Calculated properties

MS-PBEl run on Pd₂SeS₃(100) (space group P2₁), 5.8 Å slab (remark: doubtful: it includes the strain energy of another functional's geometry) finished: surface energy = 0.2 J/m²
LDA run on BiHfMg(100) (space group P4/nmm), 4.3 Å slab (remark: doubtful: it includes the strain energy of another functional's geometry) finished: surface energy = 1.3 J/m²
PET-OMat-S (machine-learned potential) run on GaCuOS(001) (space group P2₁/c), 14.7 Å slab finished: surface energy = 0.6 J/m²
vdW-DF3-opt1 run on Au₃LaSr(110) (space group Cmcm), 7.9 Å slab (remark: doubtful: it includes the strain energy of another functional's geometry) finished: surface energy = 1.0 J/m²
r2SCAN run on CuSr₂(101) (space group I4/mcm), 10.3 Å slab (remark: doubtful: the cells may differ in a second way, such as a distortion that only some of them made, so their differences needn't come from the stated change) finished: surface energy = 0.4 J/m²
PET-OMat-S (machine-learned potential) run on Zn2STe (space group R3m), (11-20) surface, 8.1 Å film finished: surface energy = 0.2 J/m²
SevenNet-l3i5 (machine-learned potential) run on Na₂CsH₃(010) (space group Immm), 9.5 Å slab finished: surface energy = 0.2 J/m²
PBEsol run on Cu₂MoTi₅(100) (space group I4/mmm), 11.1 Å slab finished: surface energy = 2.1 J/m²
r2SCAN+SOC run on TlCs₄Cl₅(110) (space group I4), 15.1 Å slab (remark: doubtful: it includes the strain energy of another functional's geometry) finished: surface energy = 0.2 J/m²
r2SCAN run on ZnMg₂O₃(010) (space group Cmmm), 19.1 Å slab finished: surface energy = 1.0 J/m²
LDA run on BaCuBi (space group I41md), (110) surface, 8.3 Å film (remark: doubtful: it includes the strain energy of another functional's geometry) finished: surface energy = 0.7 J/m²
HSE06 run on Cu6Zn (space group R-3), (11-20) surface, 10.1 Å film (remark: doubtful: it includes the strain energy of another functional's geometry) finished: surface energy = 1.5 J/m²
GAM run on Hg3ZnSe2Te2 (space group R3m), (11-20) surface, 11.0 Å film (remark: doubtful: it includes the strain energy of another functional's geometry) finished: surface energy = 0.0 J/m²
r2SCAN run on CrNbTe₅(010) (space group P2₁/m), 5.7 Å slab finished: surface energy = 0.5 J/m²
r2SCAN run on digallium pentatelluride(101) (space group I4/m), 10.3 Å slab finished: surface energy = 0.3 J/m²
r2SCAN run on MgCaF₄(001) (space group C2/c), 7.8 Å slab finished: surface energy = 0.7 J/m²
Stillinger-Weber (force field) run on Zn3SeTe2 (space group Cc), (010) surface, 12.6 Å film finished: surface energy = 0.8 J/m²
MS-B86bl run on Ga₂In₂Ba(100) (space group I4/mmm), 9.5 Å slab (remark: doubtful: it includes the strain energy of another functional's geometry) finished: surface energy = 0.6 J/m²
LDA run on trigonal bismuth trifluoride(0001), 3.6 Å slab (remark: doubtful: it includes the strain energy of another functional's geometry) finished: surface energy = 0.6 J/m²
r2SCAN run on orthorhombic calcium metaplumbate(100), 11.8 Å slab finished: surface energy = 1.1 J/m²
HSE06 run on TaNb2Mn3 (space group P4/mmm), (110) surface, 6.4 Å film (remark: doubtful: it includes the strain energy of another functional's geometry) finished: surface energy = 1.5 J/m²
r2SCAN+SOC run on ZnAgSc₄(110) (space group P4/mmm), 9.2 Å slab finished: surface energy = 1.2 J/m²
vdW-DF run on InBa₂O₃Cl(100) (space group P4/nmm), 6.3 Å slab (remark: doubtful: it includes the strain energy of another functional's geometry) finished: surface energy = 0.8 J/m²
r2SCAN run on VS (space group Pnma), (110) surface, 5.5 Å film (remark: doubtful) finished: surface energy = 0.7 J/m²